r2SCAN predicts that Na2MgCdAs2 (P-4m2) has a volume per atom of 23.0 Å^3/atom.
GW (G0W0 from PBE) gives fcc Au a DOS within ~0.2 eV of E$_F$ of 0.269 states/eV per atom and a mean carrier speed at the Fermi energy of 14.23 10⁵ m/s.
PBEsol gives ordered Mg$_{0.75}$Zn$_{0.25}$Se (No. 215) a frequency of the lowest Γ-point optical mode (negative values denote imaginary frequencies) of 70.59 cm^-1, a direction-averaged optical dielectric constant of 5.296, an orientation-averaged phonon thermal conductivity at 300 K of 12.21 W/(m K), a Tr(κ$_L$)/3 at 300 K with zero isotopic mass variance of 12.81 W/(m K), a zero-frequency electronic refractive index (directional average) of 2.301 and a birefringence Δn (n$_e$ − n$_o$) of 0.000.
LDA predicts that CoTiSi (No. 129) (at 10 GPa) (remark: without LO-TO splitting) has a highest Γ-point phonon frequency of 468 cm^-1.
PBEsol predicts that NiCu2Pt (P4/mmm) has a Debye temperature (elastic) of 337.7 K.
PET-OMat-S (machine-learned potential) gives Ta3NbPt (Cm) a ΔH$_f$ of -0.27 eV per atom.
PBEsol gives Al$_2$ZrSi$_2$ (No. 164) a DOS within ~0.2 eV of E$_F$ of 0.254 states/eV per atom, a G$_{Hill}$ of 48.45 GPa, a Young's modulus (Voigt–Reuss–Hill average) of 125.7 GPa, a C11 of 157.7 GPa, a C12 of 77.85 GPa and a C13 of 74.09 GPa.
HSE06 gives In$_2$ScYN$_4$ (No. 166) (+1.6% uniaxial strain along [0001], other dimensions held) a calculated lowest direct band-gap energy E$_{dir}$ of 2.940 eV.